The reaction O-H* + AlMe3 → O-AlMe2* + CH4 (first ligand exchange) on low-cristobalite SiO₂(101) carrying 2.4 TMS-capped sites (OSiMe3) and 2.4 OH per nm² (1.63 nm² supercell) was studied in RPBE//r²SCAN+rVV10 (remark: not checked against measurements), where its adsorption energy before reaction (negative if bound) equals 0.96 eV, its reaction energy (from the separated reactants to the separated products) equals -1.14 eV and its reaction energy (from the separated reactants to the adsorbed products, before desorption) equals -0.20 eV.
The etch step (*Ge)(*GeF)2GeF + H2O(g) → (*Ge)(*GeF)2Ge(OH) + HF(g) (H2O replacing F) on F-terminated Ge(110) (one F per surface Ge atom) (1.36 nm² surface cell) was studied in HSE06-D3(BJ)//r²SCAN+rVV10 (remark: not checked against measurements), where its adsorption energy before reaction (negative if bound) equals -0.48 eV, its reaction energy (from the separated reactants to the separated products) equals 0.01 eV, its reaction energy (from the separated reactants to the adsorbed products, before desorption) equals -0.12 eV and its desorption energy of the gaseous product equals 0.12 eV.
The etch step F2(g) → F (on a further Si) + F (on the site's neighbour Ge and the site's own Si), with the surface's Ge-Si (the named bond) parted (the first reaction of F2 near the Si-Ge back bond of (*Ge)(*Si)(*SiF)SiF; Ge in place of one of the site's Si neighbours) on dimerized Si(100)-(2×1) with one terminal Si-F bond per dimer atom (1.18 nm² surface cell) was studied in RPBE//r²SCAN+rVV10 (remark: not checked against measurements), where its adsorption energy before reaction (negative if bound) equals 0.27 eV and its reaction energy (from the separated reactants to the product) equals -4.95 eV.